At the r2SCAN level, TaSiP (P4/nmm) shows a lattice constant a of 3.425 Å, a lattice constant c of 7.714 Å, a density of 8.808 g/cm³, a mean distance to the nearest neighbour of 2.551 Å and a shortest distance between two atoms of 2.422 Å. At the HSE06 level, the (100) surface plane of BaMgS2 (Pnma) (10.7 Å thick) shows a mean distance to the nearest neighbour of 2.559 Å, a distance between the film's outermost nuclei of 12.14 Å and a shortest distance between two atoms of 2.319 Å.